First-principles data

## Br₆CrFe, nanosheet, in-plane εxx = εyy = +0.8%
rSCAN results
remark: not the ground state
E_vac − E_VBM: 7.07 eV

## CrMoO6, sheet, +1% biaxial strain in its plane
DFT (LDA) results
remark: doubtful
E_vac − E_VBM: 8.86 eV

## BiSbSe₃, nanosheet
DFT (LDA) results
remark: doubtful
E_vac − E_VBM: 5.94 eV

## AsScSe₂Te, nanosheet
DFT (PBEsol) results
remark: doubtful
E_vac − E_VBM: 6.26 eV

## TaIrTe₄ (tantalum iridium telluride), nanosheet, in-plane εxx = εyy = +0.5%
DFT (PBEsol) results
E_vac − E_VBM: 4.44 eV

## Hf₂SSe₄Te₃Zr₂, nanosheet, uniaxial strain of +1% parallel to the shortest primitive vector
hybrid DFT (HSE06) results
remark: doubtful: the step to a band edge, which was taken from another method's bands, may not hold here
E_vac − E_VBM: 5.16 eV

## Al2SeS, sheet
DFT (PBE) results
E_vac − E_VBM: 5.97 eV

## Sb₂SeTe₂, nanosheet, in-plane εxx = εyy = -1.5%
PBE+D3 results
remark: doubtful
E_vac − E_VBM: 5.36 eV

## HfPtS₂Te₂, nanosheet, uniaxial ΔL/L0 = +2% along the in-plane direction orthogonal to a shortest lattice vector
DFT (r2SCAN) results
remark: doubtful
E_vac − E_VBM: 4.56 eV

## Sb₂S₃ (antimony sulfide), nanosheet
r2SCAN+D3(BJ) results
E_vac − E_VBM: 5.81 eV

## PtS2, sheet
DFT (r2SCAN) results
E_vac − E_VBM: 6.66 eV

## SnSe (tin monoselenide), nanosheet, in-plane εxx = εyy = +1%
DFT (PBE) results
E_vac − E_VBM: 4.53 eV